DFT results

CsNa2CuO2 (cesium sodium copper oxide) in I4/mmm, tetragonal by LC-ωPBE => calculated VBM–CBM gap 8.58 eV
MoTaS3Te in P3m1, trigonal, +1% isotropic strain within the (0001) plane by OFR2 => N(E) within ~0.2 eV of EF 0.332 states/eV per atom, spin polarization near the Fermi level -9.02 %, largest single-site spin moment (m_max) 0.379 μ_B
GaAl2As3 (gallium aluminum arsenide) in Imm2, orthorhombic, pressurized to 4 GPa by DFT (PBEsol) (remark: without LO-TO splitting) => highest-frequency Γ mode without LO–TO splitting 379 cm⁻¹
rocksalt strontium monosulfide, +1.6% uniaxial deformation along [111] by WC => calculated Eg^dir 2.827 eV [lab value: unstrained SrS (NaCl structure, Fm-3m): smallest direct gap 4.83 eV (2 K, at X)]
Zr3GeO8 in C2/m, monoclinic by PET-MAD-S 1.6 (machine-learned potential) => bulk elastic modulus 213 GPa
BaRuP (barium ruthenium phosphide) in P4/nmm, tetragonal by DFT (PBEsol) (remark: without LO-TO splitting) => highest-frequency Γ mode without LO–TO splitting 370 cm⁻¹
Mo3W3Pt2 in R32 by DFT (PBEsol) => elastic tensor component C44 153.1 GPa, polycrystalline Poisson's ratio ν (Hill average) 0.352, polycrystalline longitudinal sound velocity 5.138 km/s, transverse elastic wave velocity in the polycrystal 2.456 km/s, θD from elastic constants 330.8 K
In4HgAs4Se in R3m, rhombohedral by DFT (r2SCAN) => lowest Γ-point phonon frequency excluding acoustic modes (imaginary reported as negative) 20.76 cm⁻¹, orientation-averaged phonon thermal conductivity at 300 K 2.707 W m-1 K-1, phonon thermal conductivity perpendicular to the c-axis at 300 K 3.491 W m-1 K-1, κl,avg (300 K, no isotope scattering) 2.713 W m-1 K-1
TaNb5S6 in P-31m, +3% biaxial strain in the (0001) plane by TM (remark: doubtful) => strain energy 23.09 meV atom⁻¹
AlHg2CuSe3S in Cm, monoclinic by DFT (PBEsol) => transverse elastic wave velocity in the polycrystal 1.750 km/s, θD from elastic constants 203.5 K
Be2SiCN4 in I212121 by rMS-RPBEl (remark: doubtful: the cell and its end members may not have kept one structure) => ΔE_mix vs. I-42d BeCN2 and I-42d BeSiN2 183.3 meV atom⁻¹
Ni6BiSb (nickel bismuth antimonide) in Cmmm, orthorhombic by hybrid DFT (HSE06) (remark: doubtful: it relaxed to a cell whose proportions differ from the given one's by over 8%) => N(E) within ~0.4 eV of EF 0.483 states/eV per atom, highest Γ-point phonon frequency of the simulation cell 246.4 cm⁻¹, ΔE_mix vs. I4/mmm Ni3Sb and I4/mmm Ni3Bi 2.198 meV atom⁻¹